Q: What does r²SCAN give for Sc4GeAs2Se [P2/m]?
A: The shear modulus of elasticity is 55.2 GPa, the modulus of elasticity in tension is 137 GPa, the Poisson coefficient is 0.24, the density ρ is 4.84 g/cc, the inverse volume compressibility is 87.3 GPa and the universal anisotropy index (5G_V/GR + KV/KR − 6) is 0.52.

Task: estimate the r²SCAN result for Sr2PdSn3 [Cm, #8].
Answer: imaginary dielectric function ε2 (interband only) at 3 eV 13 and imaginary dielectric function ε2 (interband only) at 5 eV 5.5

Task: estimate the r²SCAN result for SrCaCu2Si2 [P-3m1, #164].
Answer: unscreened plasma energy of the conduction electrons 4.98 eV, minimum unscreened plasma energy over polarizations 1.12 eV, ħω of the lowest plasmon 3.25 eV, spectral width of the transmission window above the plasmon 0.00 eV, negative of the ratio of the real to the imaginary part of the permittivity at 633 nm 0.77 and total solar absorptance of an opaque surface 39 %

Q: What does r²SCAN give for BaRh5Sb3 [Cmcm, #63]?
A: The shortest Rh–Sb bond length is 2.53 Å and the shortest Ba–Sb bond length is 3.53 Å.

Q: What does r2SCAN+rVV10 give for KNaAgP [P21/m, #11]?
A: The shortest Ag–P bond length is 2.44 Å, the shortest Na–P bond length is 2.96 Å and the shortest K–Na bond length is 3.21 Å.

Task: estimate the r2SCAN+U result for Sr3LaCo2O8 [Cm, #8].
Answer: mean Bader charge on strontium atoms 1.59 e, mean Bader charge on lanthanum atoms 2.11 e, mean Bader charge on cobalt atoms 1.67 e and mean Bader charge on oxygen atoms -1.28 e

Task: estimate the r²SCAN result for Mg5Pd6Sn [Cmmm, #65] (remark: metallic, and in good metals electrons carry most of the heat).
Answer: B/G ratio 3.67, P-wave velocity VP 4.46 km/s, transverse elastic wave velocity vt 1.99 km/s, average sound speed v_avg 2.25 km/s, Debye temperature θD 265 K and theoretical minimum κL 0.74 W/(m·K)

Q: What does r2SCAN+rVV10 give for C15H24Cl2FeN24O8 [R3, #146]?
A: The principal EFG component Vzz at the Fe site is -0.44 ×10²¹ V/m² and the η of the EFG at Fe is 0.00.

Task: estimate the r2SCAN+rVV10 result for (NH4)2ReF6 [P-3m1, #164].
Answer: electron effective mass mn* (density of states) 24 m₀, NC (300 K) 3e+21 cm^-3, energy difference from the first conduction band to the next with the same spin 0.00 eV, hole effective mass mh* 30 m₀, density of states effective mass of holes 25 m₀ and valence-band effective DOS at 300 K 3.2e+21 cm^-3

Q: What does r²SCAN give for K3LiSiO4 [P21/c, #14]?
A: The heat of formation is -2.3 eV atom⁻¹.

Task: estimate the r²SCAN result for Hf2ZrIr [P4/mmm, #123].
Answer: shortest Hf–Ir bond length 2.82 Å and shortest Hf–Zr bond length 3.12 Å

Task: estimate the r2SCAN+U+rVV10 result for KTlFe2I8 [C2/m, #12].
Answer: mean Bader basin volume V_Bader of K 22.6 Å³, mean Bader basin volume V_Bader of Tl 33.8 Å³, mean Bader basin volume V_Bader of Fe 14.3 Å³ and mean Bader basin volume V_Bader of I 51.4 Å³